| Compound | Method | Remark | Result |
|---|---|---|---|
| ScRh–β-Ga2O3(001) interface | r2SCAN with HSE06 band edges | this method failed its lab check | electron barrier height -0.15 eV; hole barrier height 4.34 eV |
| P6322 Ni3N(0001) on Pm-3m ScF3(110) | r2SCAN+rVV10 | - | shortest interatomic distance across the interface 1.94 Å; dipole-induced potential shift at the interface -1.68 eV |
| Be(0001) on cubic CdS(110) | r2SCAN+rVV10 with HSE06 band edges | this method failed a lab check: a barrier's change between two metals on one substrate | electron barrier height -0.18 eV; hole barrier height 2.29 eV |
| Al–Cd2SeTe(110) interface | r2SCAN with HSE06 band edges | this method failed a lab check: a barrier's change between two contacts on one III–V crystal; this method failed a lab check: a barrier's change between two nitrides or other such compounds on Si or Ge | electron barrier height -0.08 eV; hole barrier height 1.18 eV |
| CuBr(110) on top of CdSiAs2(110) | r2SCAN+rVV10 | - | work of separation 0.81 J/m²; shortest interatomic distance across the interface 2.28 Å; dipole-induced energy shift at the interface -0.04 eV |
| BiO2(100)/SnWO4(010) junction | r2SCAN+rVV10 with HSE06 band edges | - | valence band offset ΔEv (positive if lower in SnWO4) -0.73 eV; conduction band offset ΔEc (positive if lower in SnWO4) -0.20 eV |
| amorphous Ga0.9Hf0.1O1.55 gate dielectric on 4H-SiC | r2SCAN with hybrid band edges | a learned potential made the glass | ΔEv (barrier for holes) 2.656 eV |
| amorphous Sc0.6Zr0.4O1.7 gate dielectric on GaN | dielectric-dependent PBE0 | a learned potential made the glass | calculated band gap of the dielectric 5.635 eV |
| GaAs/Al0.875Ga0.125As0.4375P0.5625 on GaAs(001) | HSE06+SOC | - | conduction band offset ΔEc (positive if lower in GaAs) -0.110 eV; valence band offset ΔEv (positive if lower in Al0.875Ga0.125As0.4375P0.5625) 0.696 eV; calculated Eg(GaAs) 1.304 eV; calculated Eg(Al0.875Ga0.125As0.4375P0.5625) 1.890 eV |
| P63/m Ba4Ta2O9(0001) on I-42d ZnGeP2(101) | r2SCAN+rVV10 | - | work of separation 0.66 J/m²; shortest interatomic distance across the interface 1.93 Å; dipole-induced potential shift at the interface -2.35 eV |
| Imm2 Cu2GeTe3(010) on F-43m CdS(110) | r2SCAN+rVV10 with HSE06 band edges | this method failed a lab check: a barrier's change between two metals on one substrate | electron barrier height 0.41 eV; hole barrier height 1.70 eV |
| Au2Ga on Si(001) | r2SCAN | - | interfacial energy 0.55 J/m² |